crystal & case & functional & result \\
\hline
gaseous Cu(hfac)(NCMe) & NCMe: acetonitrile, hfac: hexafluoroacetylacetonato & PBE0-D3(BJ) & dipole moment 9.46 D; E$_{HOMO}$ -6.30 eV; calculated E$_{gap}$ (HOMO-LUMO) 4.41 eV; E$_{ZPE}$ 299.0 kJ mol⁻¹; S⦵(298 K) 597 J/(mol K); strongest IR band position (harmonic) 1188 cm^-1 \\
gaseous [AlCl2(NEt2)]2 & - & PBE0-D3(BJ) & dipole moment 1.39 D; E$_{HOMO}$ -8.27 eV; calculated E$_{gap}$ (HOMO-LUMO) 7.86 eV; E$_{ZPE}$ 763.0 kJ mol⁻¹; S⦵(298 K) 635 J/(mol K); strongest IR band position (harmonic) 644 cm^-1 \\
gaseous Mo(SiH3)2Br4 & - & ωB97X-D3(BJ) & dipole moment 0.22 D \\
gaseous Hf(CH2SiH2CH2SiH2CH3)(CH3O)(MeCp)2 & - & ωB97X-D3(BJ) & dipole moment 2.78 D \\
an isolated pair of neutral Tc and Pt atoms & lowest electronic state found, positive if the Pt end is positive & scalar-relativistic r²SCAN & permanent dipole moment (PDM) at R = 0.9 Å -1.34 D; permanent dipole moment (PDM) at R = 1 Å -3.59 D; permanent dipole moment (PDM) at R = 1.1 Å -3.73 D; permanent dipole moment (PDM) at R = 1.2 Å 0.77 D; permanent dipole moment (PDM) at R = 1.3 Å 0.92 D; permanent dipole moment (PDM) at R = 1.4 Å 1.03 D \\
gaseous WO(OEt)4 & - & PBE0-D3(BJ) & dipole moment 2.32 D; E$_{HOMO}$ -7.92 eV; calculated E$_{gap}$ (HOMO-LUMO) 6.04 eV; E$_{ZPE}$ 749.9 kJ mol⁻¹; S⦵(298 K) 608 J/(mol K); strongest IR band position (harmonic) 1132 cm^-1 \\
an isolated pair of neutral H and Kr atoms & lowest electronic state found, positive if the Kr end is positive & scalar-relativistic r²SCAN & permanent dipole moment (PDM) at R = 2 Å 0.84 D; permanent dipole moment (PDM) at R = 2.2 Å 0.61 D; permanent dipole moment (PDM) at R = 2.4 Å 0.41 D; permanent dipole moment (PDM) at R = 2.6 Å 0.26 D \\
gaseous Mo(NtBu)2(NMe2)2 & - & PBE0-D3(BJ) & dipole moment 0.23 D; E$_{HOMO}$ -5.50 eV; calculated E$_{gap}$ (HOMO-LUMO) 5.10 eV; E$_{ZPE}$ 1093.5 kJ mol⁻¹; S⦵(298 K) 685 J/(mol K); strongest IR band position (harmonic) 2972 cm^-1 \\
gaseous Y(hmds)3 & hmds: bis(trimethylsilyl)amido & PBE0-D3(BJ) & dipole moment 3.09 D; E$_{HOMO}$ -6.51 eV; calculated E$_{gap}$ (HOMO-LUMO) 5.95 eV; E$_{ZPE}$ 1800.0 kJ mol⁻¹; S⦵(298 K) 1129 J/(mol K); strongest IR band position (harmonic) 1019 cm^-1 \\
gaseous NEt2 & name: diethylaminyl radical & ωB97M-V without VV10//ωB97X-D3(BJ) & dipole moment 1.59 D \\
gaseous W(CO)(PH3) & name: carbonyl(phosphine)tungsten & ωB97M-V without VV10//ωB97X-D3(BJ) & dipole moment 4.67 D \\
single gas-phase pair of neutral He and Re atoms & positive sign corresponds to δ+ on Re, lowest electronic state obtained & scalar-relativistic r²SCAN & permanent dipole moment (PDM) at R = 0.8 Å 1.14 D; permanent dipole moment (PDM) at R = 0.9 Å 1.00 D; permanent dipole moment (PDM) at R = 1 Å 0.72 D; permanent dipole moment (PDM) at R = 1.1 Å 0.65 D; permanent dipole moment (PDM) at R = 1.2 Å 0.14 D; permanent dipole moment (PDM) at R = 1.3 Å -0.21 D \\